rVV10 gives Ga$_4$Al$_4$TeSe$_7$ (P3m1) a computed max. energy gap near E$_F$ of 0.654 eV and a computed energy separation between the highest filled and lowest empty states of 0.654 eV.
HSE06 predicts that Zn substituting for Ga (Zn$_{\mathrm{Ga}}$) (site 5 of 6) in Ga$_6$AlSb$_7$ (P1) (1/12 substitution) has a computed max. energy gap near E$_F$ of 0.992 eV and a computed energy separation between the highest filled and lowest empty states of 0.000 eV.
PBEsol predicts that InAl$_7$As$_8$ (R3m) has a computed max. energy gap near E$_F$ of 0.863 eV and a computed energy separation between the highest filled and lowest empty states of 0.863 eV.
HSE06 gives Ge substituting for Ga (Ge$_{\mathrm{Ga}}$) (site 1 of 2) in Ga$_2$Al$_4$P$_3$As$_3$ (P3m1) (1/8 substitution) (remark: doubtful) a computed max. energy gap near E$_F$ of 0.771 eV, a M$_{tot}$ per cell of 0.500 μ_B and a largest atomic spin magnetic moment of 0.079 μ_B.
r²SCAN predicts that Ag substituting for Cd (Ag$_{\mathrm{Cd}}$) in CdZn$_2$Se$_3$ (I$\bar{4}$m2) (1/5 substitution) (remark: doubtful: the moment doesn't fit the electron count, so bands are partly filled on this k-mesh) has a computed max. energy gap near E$_F$ of 1.294 eV and a computed energy separation between the highest filled and lowest empty states of 0.000 eV.
GAM gives Nb substituting for Ge (Nb$_{\mathrm{Ge}}$) in ilmenite-type zinc metagermanate (R$\bar{3}$) (12.5% Nb doping) a computed max. energy gap near E$_F$ of 2.885 eV and a computed energy separation between the highest filled and lowest empty states of 0.000 eV.
GW (G0W0 from r²SCAN) gives Al substituting for Ga (Al$_{\mathrm{Ga}}$) (site 2 of 6) in Ga$_4$AsSb$_3$ (Cm) (12.5% Al doping) a computed max. energy gap near E$_F$ of 0.841 eV and a computed energy separation between the highest filled and lowest empty states of 0.841 eV. When undoped GaAs0.25Sb0.75 (alloy, F-43m) is measured, the band gap is 0.68 eV (polycrystal, 300 K, optical).
HISS predicts that Sb substituting for Bi (Sb$_{\mathrm{Bi}}$) in LiSc$_2$BiO$_6$ (R3) (25% Sb doping) has a computed max. energy gap near E$_F$ of 4.902 eV and a computed energy separation between the highest filled and lowest empty states of 4.902 eV.